amorphous La2O3, reaction La-O + HBr → La-Br + H-O of one molecule with one La-O bond, at one 2.53 Å bond picked for a low transition state, with the attacked La bonded to 6 O, and the leaving O to 4 La at angles of 98°, 106° and 139° to the bond by r2SCAN+rVV10 (remark: this method missed its lab check on reaction energies; a learned potential made the glass; other bonds change too; the search is unsure in glasses with a metal; the molecule falls apart with no barrier; the attacked bond doesn't fully break; includes a lasting rearrangement of the glass) => free energy of reaction (each gas at 1 bar, 25 °C) -2.06 eV, free energy of reaction (each gas at 1 bar, 400 °C) -1.48 eV, free energy of reaction (each gas at 1 bar, 900 °C) -0.74 eV